Calculated properties

B2GP-PLYP-D3(BJ)//ωB97X-D3(BJ) run on the gas-phase dissociative electron attachment e⁻ + GaMe(SH) → GaMe + SH⁻ (remark: not checked against measurements) finished: thermochemical threshold energy at 0 K = -0.13 eV
LAK on r2SCAN geometries run on amorphous In-Ga oxide (In:Ga = 1:5), O atom (bonded to 1 In and 2 Ga; 2.70 Å from the defect) at an O vacancy holding one H (charge -1; as H on metal; the missing O was bonded to 3 Ga; nearest metals Ga at 1.9 Å, Ga at 2.0 Å, Ga at 2.6 Å, Ga at 3.2 Å and Ga at 3.4 Å) (remark: such values missed their lab check; a learned potential made the glass; metals trap two of the electrons, and in HSE06 such forms are almost never as stable as charge +1) finished: quadrupole coupling C_Q of ¹⁷O = 4.65 MHz
PBE0-D3(BJ)//ωB97X-D3(BJ) run on gaseous Mn(CO)⁻, quintet, anion of: carbonylmanganese finished: electronic energy of the septet relative to the quintet = 0.31 eV
RPBE//rev-vdW-DF2 run on BHCl2_ads on rhodium (111) (remark: the same calculation in rev-vdW-DF2 missed its lab check) finished: adsorption energy (negative if bound) = -0.66 eV, formation energy (against HCl(g), BH3(g) and H2(g)) = -2.28 eV
r2SCAN with semicore states run on amorphous InGaZnO_x (In/Ga/Zn molar ratio 1/3/2), Ga atom (bonded to 5 O at 1.89 to 2.06 Å), defect-free, quenched sample 1 (remark: such values missed their lab check; a learned potential made the glass) finished: quadrupole coupling C_Q of ⁷¹Ga = 16.8 MHz
PBEsol + SOC + Landauer transport run on Σ13 [001](510) symmetrical tilt grain boundary in fcc iridium (remark: the same calculation in r2SCAN missed its lab check) finished: specific resistance = 0.581 fΩ m², mean electron reflection probability = 52.9 %, Landauer conductance per area = 0.9114 ×10¹⁵ S/m²
DFT-r2SCAN run on AlN constrained to the flat-layered hexagonal structure with La (8.33% of total cations) segregated to every second cation layer along [0001], stress-free, Al44La4N48 cell (remark: not checked against measurements) finished: energy relative to the wurtzite phase = 333.2 meV per formula unit
LAK + defect scattering theory run on MoSi2 (molybdenum disilicide) in I4/mmm, substitutional S on the Si site (remark: not checked against measurements; only the initial slope, as a whole at.% may add far less; may not be converged with the cell's size) finished: residual resistivity in the dilute limit (averaged over directions) = 84.6 μΩ cm per at.%
DFT-HSE06 run on argutite (germanium dioxide), substitutional Y on the Ge site, in its lowest form at each charge (remark: the supercell may bias an open shell's anisotropy; not checked against measurements) finished: transition level above the valence band top at a hydrostatic volume change of -1.5% (+1/0) = 0.094 eV, transition level above the valence band top at a hydrostatic volume change of +1.5% (+1/0) = 0.128 eV, transition level above the valence band top at -2% biaxial strain in the (001) plane (+1/0) = 0.098 eV, transition level above the valence band top at +2% biaxial strain in the (001) plane (+1/0) = 0.141 eV, transition level above the valence band top at -1% strain under uniaxial stress along [100] (+1/0) = 0.115 eV, transition level above the valence band top at +1% strain under uniaxial stress along [100] (+1/0) = 0.120 eV
r2SCAN+rVV10 with HSE06 band edges run on h-boron nitride in P6_3/mmc, Pt interstitial, with the pure elements as reservoirs (remark: a lower state may be missing; not checked against measurements) finished: formation energy with Fermi level in mid gap = 4.06 eV, most stable charge with Fermi level in mid gap = 0.00 e
rev-vdW-DF2//r2SCAN+rVV10 run on acetylacetone (enol) adsorbed on GaN(0001), with NH2 on three in four of the top Ga atoms and NH3 on the rest, coverage 0.95 per nm², intact (remark: not checked against measurements; the slab has an unscreened polarization field) finished: adsorption energy (negative if bound) = -0.52 eV
PW6B95-D3(BJ)//ωB97X-D3(BJ) run on gas-phase oxidative addition of H2O to RhCl(PF3) to form RhH(OH)Cl(PF3) (remark: the same calculation in ωB97M-V missed its lab check on transition metals' reaction enthalpies; a species has a lower, rearranged form) finished: reaction enthalpy at 298 K = -20.9 kJ/mol